Simulation summary

[r2SCAN+rVV10] C₁₅H₁₆N₄O₄ (C222₁): splitting of the top two valence bands = 0.00 eV
[r2SCAN+U] Cu₂FeO₅B (P1): cell volume per atom = 9.9 A^3/atom